Simulation summary

We ran HSE12 on a neutral Sn vacancy in Ag5InSn in P4/mmm (28-atom cell) (remark: doubtful) and found that its density of states within about 0.4 eV of the Fermi energy is 0.304 states/eV per atom.

We ran PBEsol on a neutral Pt vacancy (site 1 of 3) in La4Pt3Cu in Pmm2 (32-atom cell) and found that its density of states within about 0.4 eV of the Fermi energy is 0.830 states/eV per atom.

When a Mn-on-Fe substitution (site 2 of 4) in Fe7Co in P-6m2 (doped with 3.57% manganese) is calculated with r2SCAN+rVV10 (remark: doubtful: the cells may be in different spin or electronic states, so their differences needn't come from the stated change), the density of states within about 0.4 eV of the Fermi energy is 1.027 states/eV per atom.

We ran r2SCAN+SOC on ScRhPt2 in C2/m and found that its density of states within about 0.4 eV of the Fermi energy is 0.738 states/eV per atom.

We ran HSE06 on Mo substituting for Zr (next to 3 N) in Zr3CN in R3m (1 in 21) and found that its density of states within about 0.4 eV of the Fermi energy is 0.411 states/eV per atom.

We ran PBEsol on a neutral Y-on-La antisite defect in La2YPt4Ga3 in C222 (30-site supercell) and found that its density of states within about 0.4 eV of the Fermi energy is 0.637 states/eV per atom.

We ran r2SCAN+D3(BJ)-ATM on a neutral Ga-on-vanadium antisite defect (site 1 of 2) in V5RuGa2 in P-4m2 (32-site supercell) and found that its density of states within about 0.4 eV of the Fermi energy is 0.796 states/eV per atom.

When a neutral Sc-on-Mg antisite in MgSc2Ru4Al in P4/mmm (32-atom cell) is calculated with r2SCAN-L, the density of states within about 0.4 eV of the Fermi energy is 0.952 states/eV per atom.

We ran HSE06 on MoWMnAl in F-43m and found that its density of states within about 0.4 eV of the Fermi energy is 0.319 states/eV per atom, its spin polarization around the Fermi energy is 40.65 % and its maximum local spin moment is 4.002 Bohr magnetons.

When a Pb-on-Al substitution (4-fold site) in Sr2Pt4Al3Si in C222 (1 of 9 replaced) is calculated with PBEsol, the density of states within about 0.4 eV of the Fermi energy is 0.464 states/eV per atom.

When an As-on-Sn substitution in RhSn2 in I4/mcm (doped with 6.25% arsenic) is calculated with mBEEF, the density of states within about 0.4 eV of the Fermi energy is 0.383 states/eV per atom.

When the neutral Co vacancy (6-fold site) in Ba2La2Co4O11 in Pmmm (38-site supercell) is calculated with PBEsol, the density of states within about 0.4 eV of the Fermi energy is 0.639 states/eV per atom, the spin polarization around the Fermi energy is -65.78 %, the net spin magnetic moment per cell is 13.25 Bohr magnetons and the maximum local spin moment is 1.738 Bohr magnetons.

When LaCr2Si2C in P4/mmm is calculated with HSE06, the density of states within about 0.4 eV of the Fermi energy is 0.356 states/eV per atom, the spin polarization around the Fermi energy is -3.20 % and the maximum local spin moment is 1.842 Bohr magnetons.

We ran r2SCAN+rVV10 on a neutral Ge-on-Si antisite defect (site 2 of 3) in Co2Ni2Si3Ge5 in Cm (36-site supercell) and found that its density of states within about 0.4 eV of the Fermi energy is 0.264 states/eV per atom.

When Pd2CuAs in Fm-3m is calculated with HISS, the density of states within about 0.4 eV of the Fermi energy is 0.302 states/eV per atom.

We ran r2SCAN on Mg substituting for Mn in τ-MnAl in P4/mmm (1 in 16) and found that its density of states within about 0.4 eV of the Fermi energy is 0.529 states/eV per atom, its spin polarization around the Fermi energy is -34.03 %, its net spin magnetic moment per cell is 41.15 Bohr magnetons and its maximum local spin moment is 3.095 Bohr magnetons.

We ran LDA on the neutral Pt vacancy in Ra2ScPtO6 in Fm-3m (40-site supercell) and found that its density of states within about 0.4 eV of the Fermi energy is 0.699 states/eV per atom.

We ran r2SCAN on Rb2TaF2Br4 in C2/m and found that its density of states within about 0.4 eV of the Fermi energy is 0.293 states/eV per atom.

When a Hf-on-Y substitution in Y2RuNi in P4/mmm (1 of 16 replaced) is calculated with PBEsol, the density of states within about 0.4 eV of the Fermi energy is 0.480 states/eV per atom.

When a neutral Zr-on-Ta antisite defect in Zr3TaN4 in R-3m (32-site supercell) is calculated with r2SCAN+SOC, the density of states within about 0.4 eV of the Fermi energy is 0.330 states/eV per atom.

When PtAl5 in I4/mcm is calculated with HSE06, the density of states within about 0.4 eV of the Fermi energy is 0.196 states/eV per atom.

We ran r2SCAN on a neutral Al-on-Ni antisite defect in ScNi2Al3 in P6_3/mmc (48-site supercell) and found that its density of states within about 0.4 eV of the Fermi energy is 0.396 states/eV per atom.

We ran HSE06 on a Ba-on-Sr substitution in SrMgInAl2 in Imm2 (1 of 9 replaced) and found that its density of states within about 0.4 eV of the Fermi energy is 0.246 states/eV per atom.

When Ni substituting for Nb in 1T-NbSe2 in P-3m1 (25% Ni) is calculated with rVV10, the density of states within about 0.4 eV of the Fermi energy is 0.617 states/eV per atom.